Calculated properties

* P/Ru(10-15) (stepped surface), 1.0 P atoms/nm², most stable site: rev-vdW-DF2 P vibrational frequency (lowest of three modes, frozen lattice) 190 cm⁻¹, P vibrational frequency (second highest of three modes, frozen lattice) 235 cm⁻¹, highest of the three vibrational frequencies of P (host atoms fixed) 298 cm⁻¹
* interstitial P impurity in the subsurface of Rh(211) (stepped), 1.4 P atoms/nm², most stable site 2.15 to 4.3 Å deep: rev-vdW-DF2 (remark: a host atom moved far off its site; metastable, as a structure with a displaced host atom lies lower) P vibrational frequency (lowest of three modes, frozen lattice) 244 cm⁻¹, P vibrational frequency (second highest of three modes, frozen lattice) 294 cm⁻¹, highest of the three vibrational frequencies of P (host atoms fixed) 460 cm⁻¹